Computed values

[r2SCAN+rVV10] MeOH adsorbed on a free monolayer of MoS2, with one top S in 16 missing, coverage 0.72 × 10¹⁴ cm⁻², molecular state: shortest nonbonded distance from adsorbate H to surface S = 2.79 Å, largest change in C-H bond length on adsorption = -0.006 Å, largest change in O-H bond length on adsorption = 0.004 Å, largest change in C-O bond length on adsorption = 0.003 Å